Computed values

[r2SCAN with semicore states] amorphous InGaZnO4 with a low mass density of 5.53 g cm⁻³, Zn atom (bonded to 4 O at 1.93 to 2.07 Å) (the higher in coupling of 2 such), undefected host, quenched structure no. 7 (remark: such values missed their lab check; a learned potential made the glass): nuclear quadrupole coupling constant C_Q of ⁶⁷Zn = 21.2 MHz